{"formula": "CoAuO2", "sg": "P63/mmc, #194", "case": "(11-20)-oriented surface, no spin", "xc": "DFT (r2SCAN)", "surface energy [J/m2]": 1.67}
{"formula": "Sc2Si3", "sg": "Fdd2", "case": "(120) surface", "xc": "DFT (r2SCAN)", "surface energy [J/m2]": 1.10}
{"formula": "Sr2ZnAl7", "sg": "P4mm, #99", "case": "(101)-oriented surface", "xc": "DFT (r2SCAN)", "surface energy [J/m2]": 0.99}
{"formula": "ScAlSi", "sg": "P-62m, #189", "case": "(21-31)-oriented surface", "xc": "DFT (r2SCAN)", "surface energy [J/m2]": 1.29}